{"formula": "(0001)-oriented AlCu₂Ni₃ surface", "sg": "P-3m1", "case": "film thickness 6.2 Å", "xc": "DFT (r2SCAN)", "E_vac − E_F [eV]": 5.01}
{"formula": "Y5NiAu4", "sg": "P4/mmm", "case": "(101) surface, 10.3 Å film", "xc": "r2SCAN+rVV10", "E_vac − E_F [eV]": 3.67}
{"formula": "(110)-oriented ZnAgGd₂ surface", "sg": "P4/mmm", "case": "film thickness 5.1 Å", "xc": "hybrid DFT (HSE06)", "E_vac − E_F [eV]": 3.30}
{"formula": "(100)-oriented Cu₂La₄O surface", "sg": "I4/mmm", "case": "film thickness 4.9 Å", "xc": "hybrid DFT (HSE06)", "E_vac − E_F [eV]": 2.48}
{"formula": "Ni5Sn", "sg": "Cmmm", "case": "(100) surface, 7.3 Å film", "xc": "hybrid DFT (HSE06)", "remark": "doubtful: the run may have ended in a false, metastable or unconverged electronic or spin state", "E_vac − E_F [eV]": 4.59}
{"formula": "GaSb", "sg": "R-3m", "case": "(10-11) surface, 11.1 Å film", "xc": "r2SCAN+SOC", "E_vac − E_F [eV]": 4.60, "observed": "GaSb (zincblende, F-43m): work function 4.76 eV"}
{"formula": "(11-20)-oriented PdTiGe surface", "sg": "P6₃mc", "case": "film thickness 4.2 Å", "xc": "DFT (LDA)", "E_vac − E_F [eV]": 4.77}
{"formula": "Zr₂ScN₃", "case": "thin film exposing the (10-10) face, thickness ≈ 11 Å, indexed as {211} in the underlying cubic cell", "xc": "DFT (LDA)", "E_vac − E_F [eV]": 4.24}